A pair made of a titanium-for-hafnium substitution and a barium-for-hafnium substitution in monoclinic HfO2 in P21/c, no. 14 (most favourable atomic arrangement for each defect charge) was studied in DD-r2SCAN (remark: not checked against measurements), where its relaxation volume for q = -2, E_F at the VBM equals 19.3 Å³, its Ω_rel for q = -2 with E_F at the conduction-band minimum equals 16.8 Å³, its slope of defect formation energy vs. (001) biaxial tensile strain, charge state -2, Fermi level at VBM equals -278 meV/% and its strain sensitivity of the charged-state formation energy at the VBM, q = -2, uniaxial tensile stress along [100], signed per unit tensile strain equals -190 meV/%.
Within DFT-r2SCAN, C at a vacancy trap on the V sublattice of V2N in P-31m, no. 162 (6 V neighboring C, with off-lattice displacement of host N) (remark: rough, from a coarse k-mesh) is found to have a V_rel of 1.7 Å³.
Interstitial He in rhombohedral LaAlO3 in R-3c (in the lowest form on its migration path) was studied in DFT-r2SCAN (remark: rough, as the host's stress is far from linear; depends on the cell's size; not checked against measurements), where its relaxation volume ΔV_rel of the 0 charge state equals 5.9 Å³.
Gallium in an interstitial position in α-BeO (most stable configuration on the diffusion path) was studied in DFT-HSE06 (remark: a rival form or path lies close; not checked against measurements), where its relaxation volume for q = +1, E_F at the VBM equals 20.4 Å³ and its Ω_rel for q = +1 with E_F at the conduction-band minimum equals 28.4 Å³.
Within DFT-HSE06, a missing gallium atom in zinc-blende GaSb (most favourable atomic arrangement for each defect charge) (remark: not checked against measurements) is found to have a relaxation volume for q = -3, E_F at the VBM of -20.6 Å³, an Ω_rel for q = -3 with E_F at the conduction-band minimum of -94.2 Å³, a slope of defect formation energy vs. (001) biaxial tensile strain, charge state -3, Fermi level at VBM of 80 meV/% and a strain sensitivity of the charged-state formation energy at the VBM, q = -3, uniaxial tensile stress along [110], signed per unit tensile strain of 39 meV/%.
Within DD-r2SCAN, Si on C's site next to interstitial H in 4H-SiC in P63mc (in its lowest form at each charge) (remark: not checked against measurements) is found to have a relaxation volume for q = +1, E_F at the VBM of 15.8 Å³, an Ω_rel for q = +1 with E_F at the conduction-band minimum of 16.3 Å³, a slope of defect formation energy vs. (001) biaxial tensile strain, charge state +1, Fermi level at VBM of -439 meV/%, a minimum ∂E_form/∂ε over orientations, uniaxial tension along [100] with lateral relaxation, charge state +1, Fermi level at E_v of -178 meV/% and a max. dE_f/dε over orientations (uniaxial stress ∥ [100], tensile ε > 0, q = +1, E_F = E_VBM) of -174 meV/%.
Tc on Zn's site in wurtzite ZnO in P63mc (in its lowest form at each charge) was studied in DFT-r2SCAN (remark: not checked against measurements), where its relaxation volume for q = +3, E_F at the VBM equals 17.5 Å³, its Ω_rel for q = +3 with E_F at the conduction-band minimum equals 22.4 Å³, its slope of defect formation energy vs. (001) biaxial tensile strain, charge state +3, Fermi level at VBM equals -251 meV/% and its strain sensitivity of the charged-state formation energy at the VBM, q = +3, uniaxial tensile stress along [100], signed per unit tensile strain equals -66 meV/%.
Within DFT-HSE06, a pair made of a boron-for-silicon substitution and an aluminum-for-silicon substitution in quartz (SiO2) in P3221, no. 154 (most favourable atomic arrangement for each defect charge) (remark: not checked against measurements) is found to have a relaxation volume for q = -1, E_F at the VBM of -1.8 Å³ and an Ω_rel for q = -1 with E_F at the conduction-band minimum of -18.6 Å³.
A pair made of a substitutional sulfur impurity and a substitutional aluminum impurity in diamond (C) (most favourable atomic arrangement for each defect charge) was studied in DFT-r2SCAN, where its relaxation volume for q = +1, E_F at the VBM equals 16.9 Å³, its Ω_rel for q = +1 with E_F at the conduction-band minimum equals 17.8 Å³, its slope of defect formation energy vs. (001) biaxial tensile strain, charge state +1, Fermi level at VBM equals -851 meV/%, its minimum ∂E_form/∂ε over orientations, uniaxial tension along [110] with lateral relaxation, charge state +1, Fermi level at E_v equals -492 meV/% and its max. dE_f/dε over orientations (uniaxial stress ∥ [110], tensile ε > 0, q = +1, E_F = E_VBM) equals -348 meV/%.
Within DFT-r2SCAN, interstitial Ni in Cu2O in Pn-3m (in the lowest form on its migration path) (remark: a rival form or path lies close; not checked against measurements) is found to have a relaxation volume ΔV_rel of the 0 charge state of 2.3 Å³.
Within DFT-HSE06, C on O's site next to Fe on Ga's site in β-Ga2O3 in C2/m (in its lowest form at each charge) (remark: not checked against measurements) is found to have a relaxation volume for q = +1, E_F at the VBM of 5.9 Å³ and an Ω_rel for q = +1 with E_F at the conduction-band minimum of 13.4 Å³.
Within DFT-r2SCAN, Al on Zr's site next to Y on Hf's site in HfZrO4 in Pc (an ordered alloy, in its lowest form at each charge) (remark: not checked against measurements) is found to have a relaxation volume for q = -2, E_F at the VBM of 5.3 Å³, an Ω_rel for q = -2 with E_F at the conduction-band minimum of 1.2 Å³, a slope of defect formation energy vs. (001) biaxial tensile strain, charge state -2, Fermi level at VBM of -69 meV/% and a strain sensitivity of the charged-state formation energy at the VBM, q = -2, uniaxial tensile stress along [100], signed per unit tensile strain of -4 meV/%.
Within DFT-HSE06, C on Al's site next to Mg on Al's site in α-Al2O3 in R-3c (in its lowest form at each charge) (remark: not checked against measurements) is found to have a relaxation volume for q = +1, E_F at the VBM of 6.9 Å³ and an Ω_rel for q = +1 with E_F at the conduction-band minimum of 15.1 Å³.
A substitutional palladium impurity in Ge-I (most favourable atomic arrangement for each defect charge) was studied in DFT-r2SCAN (remark: the spin is unsure), where its relaxation volume for q = -1, E_F at the VBM equals -0.1 Å³, its Ω_rel for q = -1 with E_F at the conduction-band minimum equals -7.6 Å³, its lowest (most negative or least positive) strain derivative of the formation energy among defect orientations, (001) biaxial tension, charge state -1, Fermi level at the valence band maximum equals -100 meV/%, its largest (most positive) strain derivative of the formation energy among defect orientations, (001) biaxial tension, charge state -1, Fermi level at the valence band maximum equals 51 meV/%, its minimum ∂E_form/∂ε over orientations, uniaxial tension along [110] with lateral relaxation, charge state -1, Fermi level at E_v equals -95 meV/% and its max. dE_f/dε over orientations (uniaxial stress ∥ [110], tensile ε > 0, q = -1, E_F = E_VBM) equals 25 meV/%.
A pair made of a substitutional tellurium impurity and a substitutional aluminum impurity in diamond cubic Si in Fd-3m, no. 227 (most favourable atomic arrangement for each defect charge) was studied in DD-r2SCAN, where its relaxation volume for q = +1, E_F at the VBM equals 17.6 Å³, its Ω_rel for q = +1 with E_F at the conduction-band minimum equals 14.8 Å³, its slope of defect formation energy vs. (001) biaxial tensile strain, charge state +1, Fermi level at VBM equals -137 meV/%, its minimum ∂E_form/∂ε over orientations, uniaxial tension along [110] with lateral relaxation, charge state +1, Fermi level at E_v equals -70 meV/% and its max. dE_f/dε over orientations (uniaxial stress ∥ [110], tensile ε > 0, q = +1, E_F = E_VBM) equals -59 meV/%.
Within DD-r2SCAN, a pair made of a silicon-for-germanium substitution and an aluminum-for-germanium substitution in tetragonal GeO2 (most favourable atomic arrangement for each defect charge) (remark: not checked against measurements) is found to have a relaxation volume ΔV_rel of the 0 charge state of -3.4 Å³.